First-principles data

Calculations on triclinic AuO<sub>2</sub>F<sub>6</sub> in P-1, no. 2 (uniaxial ε_[100] = -3%, ε<sub>⊥</sub> = 0) with rev-vdW-DF2 (remark: doubtful: the average over energy may be far from the value at the Fermi level itself, and can even change the other way) yield a density of states within about 0.2 eV of the Fermi energy of 0.955 states/eV per atom. Calculations on cubic ZrP (under an applied pressure of 2.5 GPa) with DFT-PBEsol yield a density of states within about 0.2 eV of the Fermi energy of 0.440 states/eV per atom and a mean Fermi speed of 8.100 10⁵ m/s. With DFT-r2SCAN, we obtain for cubic TiN in Fm-3m, no. 225 (lattice parameters set to HfN values) a density of states within about 0.2 eV of the Fermi energy of 0.544 states/eV per atom and a mean Fermi speed of 5.874 10⁵ m/s. Calculations on rhombohedral TiHfCN in R3m, no. 160 with WC yield a density of states within about 0.2 eV of the Fermi energy of 0.307 states/eV per atom and a mean Fermi speed of 6.443 10⁵ m/s. Calculations on rhombohedral ordered Zr<sub>0.5</sub>Hf<sub>0.5</sub>S<sub>2</sub> in R-3m, no. 166 (lattice parameters set to ZrTiS<sub>4</sub> values) with AM05 yield a density of states within about 0.2 eV of the Fermi energy of 0.233 states/eV per atom. Calculations on rhombohedral Zr<sub>3</sub>Mo<sub>3</sub>GaSn in R3, no. 146 (under an applied pressure of 6 GPa) with RPBE yield a density of states within about 0.2 eV of the Fermi energy of 1.075 states/eV per atom. Calculations on tetragonal AgLiCuS<sub>2</sub> in I-4m2, no. 119 (under an applied pressure of 8 GPa) with DFT-r2SCAN yield a density of states within about 0.2 eV of the Fermi energy of 0.515 states/eV per atom. Calculations on trigonal Pb<sub>2</sub>Mn<sub>2</sub>Te<sub>5</sub> in P-3m1, no. 164 with r2SCAN+rVV10 yield a density of states within about 0.2 eV of the Fermi energy of 0.309 states/eV per atom, a spin polarization ratio near the Fermi energy of 83.33 % and a largest atomic spin magnetic moment of 4.216 Bohr magnetons. Calculations on tetragonal Ru<sub>2</sub>PtNiAl<sub>4</sub> in P4/mmm, no. 123 (lattice parameters set to Co<sub>2</sub>PtNiAl<sub>4</sub> values) with revPBE yield a density of states within about 0.2 eV of the Fermi energy of 0.426 states/eV per atom. Calculations on La2NiS4 in I4/mmm (-3% uniaxial strain along [001]) with DFT-r2SCAN yield a density of states within about 0.2 eV of the Fermi energy of 0.547 states/eV per atom, a spin polarization ratio near the Fermi energy of -53.00 % and a largest atomic spin magnetic moment of 0.936 Bohr magnetons. Calculations on MnCoPtNi in Imma (-3% biaxial strain in the (001) plane, other dimensions held) with DFT-PBEsol yield a density of states within about 0.2 eV of the Fermi energy of 1.203 states/eV per atom, a spin polarization ratio near the Fermi energy of 16.28 %, a largest atomic spin magnetic moment of 2.713 Bohr magnetons, an energy relative to the unstrained structure of 37.44 meV/atom and a half-trace of the in-plane stress tensor (compression negative) of -16.97 GPa. With DFT-r2SCAN, we obtain for orthorhombic Ta<sub>2</sub>Nb<sub>2</sub>AsP<sub>3</sub> in Pmm2, no. 25 (-1.2% [100] uniaxial strain) (remark: doubtful: the k-mesh, or the interpolation on it, may be too coarse) a density of states within about 0.2 eV of the Fermi energy of 0.105 states/eV per atom. With DFT-PBE, we obtain for rhombohedral TiNbCP in R3m, no. 160 a density of states within about 0.2 eV of the Fermi energy of 0.369 states/eV per atom and a mean Fermi speed of 3.379 10⁵ m/s. Calculations on orthorhombic CaTiAsCl in Pmm2, no. 25 with revPBE yield a density of states within about 0.2 eV of the Fermi energy of 0.523 states/eV per atom, a mean Fermi speed of 2.571 10⁵ m/s, a spin polarization ratio near the Fermi energy of 86.43 % and a largest atomic spin magnetic moment of 1.710 Bohr magnetons. With DFT-PBEsol, we obtain for monoclinic Ti<sub>2</sub>ZrMoC<sub>4</sub> in C2/m, no. 12 (biaxial ε<sub>∥</sub> = -0.5%, (001) plane) a density of states within about 0.2 eV of the Fermi energy of 0.344 states/eV per atom. Calculations on tetragonal RhCuAl<sub>2</sub> in P4/mmm, no. 123 (biaxial ε<sub>∥</sub> = +2%, (001) plane) with WC yield a density of states within about 0.2 eV of the Fermi energy of 0.352 states/eV per atom and a mean Fermi speed of 6.206 10⁵ m/s. Calculations on hexagonal TaN in P6<sub>3</sub>/mmc, no. 194 (lattice parameters set to MoN values) with LAK yield a density of states within about 0.2 eV of the Fermi energy of 0.242 states/eV per atom and a mean Fermi speed of 5.290 10⁵ m/s. Calculations on MoRu in P-6m2 (at 5 GPa) with DFT-PBEsol yield a density of states within about 0.2 eV of the Fermi energy of 0.876 states/eV per atom and a mean Fermi speed of 5.207 10⁵ m/s. With DFT-PBEsol, we obtain for calcite-type VBO<sub>3</sub> (biaxial ε<sub>∥</sub> = -0.5%, (0001) plane) a density of states within about 0.2 eV of the Fermi energy of 0.395 states/eV per atom, a spin polarization ratio near the Fermi energy of 100 %, a largest atomic spin magnetic moment of 1.892 Bohr magnetons, an energy relative to the unstrained structure of 0.556 meV/atom and a half-trace of the in-plane stress tensor (compression negative) of -2.087 GPa. Calculations on Rb4PCl in P-6m2 with LDA (VWN) yield a density of states within about 0.2 eV of the Fermi energy of 0.063 states/eV per atom. With DFT-PBEsol, we obtain for rhombohedral Ni<sub>2</sub>Cu<sub>3</sub> in R-3m, no. 166 (+3% [0001] uniaxial strain) a density of states within about 0.2 eV of the Fermi energy of 0.692 states/eV per atom, an energy relative to the unstrained structure of 8.497 meV/atom, a uniaxial stress (tension positive) of 8.018 GPa and a spin polarization ratio near the Fermi energy of -6.57 %. With r2SCAN+rVV10, we obtain for TaTe2 in P63/mmc a density of states within about 0.2 eV of the Fermi energy of 0.884 states/eV per atom. Calculations on hexagonal Au<sub>2</sub>Ag in P6<sub>3</sub>/mmc, no. 194 with DFT-PBEsol yield a density of states within about 0.2 eV of the Fermi energy of 0.255 states/eV per atom. With revPBE, we obtain for a sheet of MoReS4 a density of states within about 0.2 eV of the Fermi energy of 0.496 states/eV per atom. With DFT-PBE, we obtain for BaZrTe6 in Amm2 (+3% biaxial strain in the (001) plane) a density of states within about 0.2 eV of the Fermi energy of 0.494 states/eV per atom. With DFT-PBE, we obtain for Cu in Fm-3m a density of states within about 0.2 eV of the Fermi energy of 0.294 states/eV per atom and a mean Fermi speed of 11.24 10⁵ m/s. With revPBE, we obtain for orthorhombic NiCdBi<sub>8</sub> in C222, no. 21 a density of states within about 0.2 eV of the Fermi energy of 0.600 states/eV per atom. Calculations on orthorhombic ordered Zr<sub>0.5</sub>Ti<sub>0.5</sub>Si<sub>2</sub> in Amm2, no. 38 with DFT (LDA) yield a density of states within about 0.2 eV of the Fermi energy of 0.225 states/eV per atom. With DFT (LDA), we obtain for Pd2SeTe in P-6m2 (+1% biaxial strain in the (0001) plane) a density of states within about 0.2 eV of the Fermi energy of 0.567 states/eV per atom. With AM05, we obtain for orthorhombic FePd<sub>2</sub>Pt in Pmmm, no. 47 a density of states within about 0.2 eV of the Fermi energy of 0.968 states/eV per atom, a mean Fermi speed of 3.195 10⁵ m/s, a spin polarization ratio near the Fermi energy of -31.10 % and a largest atomic spin magnetic moment of 3.101 Bohr magnetons. Calculations on FeCo3 in Pm-3m with AM05 yield a density of states within about 0.2 eV of the Fermi energy of 1.026 states/eV per atom, a spin polarization ratio near the Fermi energy of -64.38 % and a largest atomic spin magnetic moment of 2.545 Bohr magnetons. Calculations on monoclinic HfPtSe<sub>2</sub>Te<sub>2</sub> in P2/m, no. 10 (under an applied pressure of 3 GPa) with DFT-PBEsol yield a density of states within about 0.2 eV of the Fermi energy of 0.321 states/eV per atom.